Calculated properties

At the MACE-MPA-0 (machine-learned potential) level, tetragonal Au₂GaY₃ (P4/mmm) (+1.5% uniaxial strain parallel to [100]) shows a frequency of the lowest Γ-point optical mode (negative values denote imaginary frequencies) of 40.52 cm⁻¹.